Simulation summary

According to r2SCAN meta-GGA, monoclinic BaAu9Zn3 (No. 12) has an average imaginary part of the interband relative permittivity (800–2500 nm) of 48.
According to r2SCAN meta-GGA, orthorhombic CoCu14In (No. 38) has a per-atom electron population of the occupied In(5p) states of 2.9 and an In 5p-band center vs. EF (occupied states) of -4.18 eV.
At the r2SCAN+rVV10 level, C10H20I2N2O2Si2 (P21/c) shows an electric field gradient (EFG) Vzz at oxygen nuclei of 12.0 ×10²¹ V/m², an asymmetry parameter η of the O EFG tensor of 0.43, an absolute value of eQV_zz/h at the oxygen nucleus of 7.45 MHz, a highest nuclear quadrupole resonance frequency of oxygen of 2.16 MHz, an electric field gradient (EFG) Vzz at iodine nuclei of 19.0 ×10²¹ V/m² and an asymmetry parameter η of the I EFG tensor of 0.28.
At the r2SCAN+rVV10 level, tetragonal CdIn2Po4 (No. 82) shows an E_f of -0.30 eV/atom.
According to HSE06 hybrid DFT, K3GaS3 (P21/c) has a calculated energy gap of 4.01 eV.
At the r2SCAN meta-GGA level, hexagonal Ca2Cu3Ga6 (No. 189) shows a mean Ca Bader volume of 13.9 Å³, a mean Cu Bader volume of 18.4 Å³ and a mean Ga Bader volume of 19.3 Å³.
According to r2SCAN meta-GGA, rhombohedral BaNiRh2 (No. 166) has a volume per atom of 22.4 Å^3/atom.
At the r2SCAN+rVV10 level, monoclinic CaLa2ScSe4 (No. 10) shows a bulk elastic modulus of 72 GPa.